PBEsol run on F₈Na₆Sr (R-3) (remark: doubtful) finished: hole effective mass (harmonic mean over directions) = 2.688 m_e
r²SCAN run on AlNaTe₂ (P-4m2) finished: hole effective mass (harmonic mean over directions) = 0.883 m_e
r²SCAN run on Ag₂O₄Rb₂Th (C2/m) finished: hole effective mass (harmonic mean over directions) = 1.842 m_e, largest normal-mode wavenumber at the simulation cell's Brillouin-zone center = 623.6 cm-1
PBEsol run on GeMg₂O₄ (P-3m1) finished: hole effective mass (harmonic mean over directions) = 5.628 m_e, G_Hill = 63.75 GPa, E_Hill = 161.4 GPa, elastic stiffness coefficient c11 = 173.6 GPa, elastic stiffness coefficient c12 = 72.97 GPa, elastic stiffness coefficient c13 = 61.92 GPa; vs measured: GeMg2O4 (spinel, Fd-3m): shear modulus 110 GPa (single crystal, 298 K)
r²SCAN run on CsInW2O8 (P-3m1) (remark: doubtful) finished: hole effective mass (harmonic mean over directions) = 3.268 m_e
HSE06 run on CdHg₃SSe₂Te (Cm) finished: hole effective mass (harmonic mean over directions) = 0.085 m_e, ΔE_mix vs. I-42m Cd₄SSe₂Te and I-42m Hg₄SSe₂Te = 0.885 meV/atom
PBEsol run on InGaB2N4 (R3m) finished: hole effective mass (harmonic mean over directions) = 0.519 m_e, G_Hill = 54.01 GPa, E_Hill = 149.5 GPa, elastic stiffness coefficient c11 = 246.3 GPa, elastic stiffness coefficient c12 = 214.6 GPa
r²SCAN run on AgCl₂CsILi (P2₁) (remark: doubtful) finished: hole effective mass (harmonic mean over directions) = 1.927 m_e